Simulation summary

## Ag4CuPd5 (Amm2)
EAM (force field) results
S-wave velocity of the polycrystalline material: 1.904 km/s
Debye temperature from elastic constants: 257.5 K

## Y7Pd2Se2 (Imm2, orthorhombic)
PBEsol results
N(E) within ~0.4 eV of EF: 0.924 states/eV per atom

## Cd3Zn5Se8 (Pmm2), neutral H interstitial, 32-atom cell
r2SCAN results
remark: doubtful
max. atomic spin moment ms: 0.487 μ_B

## MgBeGe2P4 (C2, monoclinic)
HSE06 results
50th-percentile optical transition energy: 5.495 eV
ΔE_mix vs. I-42d MgGeP2 and I-42d BeGeP2: 48.71 meV per atom

## ordered GaSe0.25S0.75 (Cm, monoclinic)
HISS results
computed electronic band gap: 2.50 eV

## Ba3In2As4 (C2/m, monoclinic)
HISS+SOC results
computed minimum vertical band gap: 1.032 eV

## LiTiFePt (F-43m, cubic), (110) slab, 4.2 Å film
LDA results
remark: doubtful
WF: 3.87 eV

## Cu5GaAl2 (I4/mmm), (100) surface, 4.2 Å film
PBEsol results
WF: 4.78 eV